Task: estimate the DFT-PBEsol result for lanthanum niobium selenide (LaNbSe4) (#115) (at a pressure of 1.5 GPa).
Answer: electronic density of states near the Fermi level (within about 0.2 eV) 0.313 states/eV per atom

Task: estimate the revPBE result for the Co-Fe compound CoFe (#65).
Answer: electronic density of states near the Fermi level (within about 0.2 eV) 0.795 states/eV per atom, degree of spin polarisation around EF -61.42 % and largest atomic spin magnetic moment 2.667 μB
In experiments on Fe0.5Co0.5 (alloy), the ordered moment is 2.9 μB (for Fe, neutron diffraction).